Calculated properties

Crystal; Case; Method; Remark; Result
substitutional Ir atom in the topmost atomic layer of the stepped Mo(321) surface; -; rev-vdW-DF2; this method missed its lab check on pure metals; "Ir_Mo defect formation energy with chemical potentials from solid Ir and solid Mo -0.69 eV; segregation energy E_seg with respect to the same type of site at a depth of 4.0 Å (negative if this site is favoured) -0.92 eV"
single Sc-for-Ru substitution in the uppermost atomic plane of Ru(10-10); -; rev-vdW-DF2; this method missed its lab check on pure metals; "Sc_Ru defect formation energy with chemical potentials from solid Sc and solid Ru -2.02 eV; segregation energy E_seg with respect to the same type of site at a depth of 4.6 Å (negative if this site is favoured) -1.67 eV"
Zr substituted at the Ta position in non-crystalline Ni50Ta50; mean over sites; RPBE on r2SCAN geometries; "not checked against measurements; a learned potential made the glass; only 2 sites gave a value"; substitutional energy with respect to bulk zirconium and bulk tantalum 0.15 eV
Au on Ru's site in amorphous Ru50Ti50; mean over sites; PBEsol on r2SCAN geometries; "not checked against measurements; a learned potential made the glass"; substitutional energy with respect to bulk gold and bulk ruthenium 0.11 eV